InPS2Se2 in C2, (100) surface, 11.8 Å film | LDA | conduction band minimum below the vacuum level 4.48 eV
zircon-type LuVO4 in I4_1/amd, No. 141, substitutional Pd impurity at the vanadium site (Pd_V), 1 out of 6 | r2SCAN | net spin magnetisation per cell 1 Bohr magnetons | highest spin moment of any atom 0.322 Bohr magnetons